Computed values

Pd2PtZr (P4/mmm, tetragonal)
functional: r2SCAN
lowest zone-center optical phonon frequency (negative if imaginary): 125.9 cm⁻¹

ordered Ge0.8Sn0.2S0.2Se0.8 (R3m, rhombohedral)
functional: MACE-MPA-0 (machine-learned potential)
lowest zone-center optical phonon frequency (negative if imaginary): 36.66 cm⁻¹